Computed values

Crystal & Space group & Case & Method & Remark & Result \\
\hline
Ti(10$\bar{1}$1) (P6$_3$/mmc)/Nb(110) (Im$\bar{3}$m), coincidence cell 2 & - & - & r2SCAN+rVV10 & - & interface separation energy 4.30 J/m2; shortest interatomic distance across the interface 2.53 Å; contact potential difference V$_{CPD}$ -0.615 eV \\
OsAl$_2$(001) (I4/mmm) grown on InSb(110) (F$\bar{4}$3m) & - & - & r2SCAN+rVV10 with HSE06 band edges & - & valence-band edge of OsAl$_2$ above that of InSb -0.608 eV; conduction-band edge of OsAl$_2$ above that of InSb 0.337 eV \\
In(101) on MoN-ended MoN(11−20) (δ-MoN structure) & - & - & r2SCAN+rVV10 & - & work of interfacial separation per unit area 2.09 J/m2; adhesion work (no more than twice the surface energy of the metal) 1.03 J/m2; wetting angle θ 0 °; interfacial distance 2.21 Å \\
SrS$_2$(001) (I4/mcm)/TmNiSb(100) (F$\bar{4}$3m) & - & - & r2SCAN+rVV10 & - & interface separation energy 2.56 J/m2; shortest interatomic distance across the interface 2.29 Å; interface dipole (ID) 2.52 eV \\
P-1 Mg2V2O7(001) on F-43m GaSb(110) & - & - & r2SCAN+rVV10 with HSE06 band edges & - & valence-band edge of Mg$_2$V$_2$O$_7$ above that of GaSb -3.96 eV; conduction-band edge of Mg$_2$V$_2$O$_7$ above that of GaSb -0.348 eV \\
monolayer WSe2 on W(100) & - & - & r2SCAN+rVV10 & - & unrelaxed work of separation W$_{sep}$ 1.66 J/m2; interlayer distance 2.39 Å; work function Φ of the contact 4.21 eV; change in vacuum level upon adsorption of the 2D material -0.0874 eV \\
RbLaNb2O7 & P4/mmm & (001) surface & r²SCAN & - & E$_{vac}$ − E$_{VBM}$ 4.41 eV \\
Zr$_3$O(11$\bar{2}$3) (R$\bar{3}$c)/TaN(100) (Fm$\bar{3}$m) & - & - & r2SCAN+rVV10 & - & interface separation energy 3.73 J/m2; shortest interatomic distance across the interface 2.16 Å; contact potential difference V$_{CPD}$ 0.824 eV \\
Cs$_2$S$_3$(010) (Cmc2$_1$) grown on Cu$_2$ZnSnS$_4$(100) (I$\bar{4}$), coincidence cell 2 & - & - & r2SCAN+rVV10 with HSE06 band edges & - & valence-band edge of Cs$_2$S$_3$ above that of Cu$_2$ZnSnS$_4$ -0.0535 eV; conduction-band edge of Cs$_2$S$_3$ above that of Cu$_2$ZnSnS$_4$ 1.03 eV \\
P21/c La2Si2O7(011) on P63/mmc WS2(0001) & - & - & r2SCAN+rVV10 with HSE06 band edges & - & valence-band edge of La$_2$Si$_2$O$_7$ above that of WS$_2$ -0.324 eV; conduction-band edge of La$_2$Si$_2$O$_7$ above that of WS$_2$ 5.12 eV \\
interface between Co(0001) and PbWO$_4$(101) & - & - & r2SCAN+rVV10 & this method failed a lab check: a work of adhesion's change between two substrates & work of interfacial separation per unit area 0.680 J/m2; adhesion work (no more than twice the surface energy of the metal) 0.679 J/m2; wetting angle θ 137 ° \\
CaWO$_4$(001) (I4$_1$/a) grown on ZrO$_2$(001) (P4$_2$/nmc) & - & - & r2SCAN+rVV10 with HSE06 band edges & - & valence-band edge of CaWO$_4$ above that of ZrO$_2$ -0.0364 eV; conduction-band edge of CaWO$_4$ above that of ZrO$_2$ -0.148 eV \\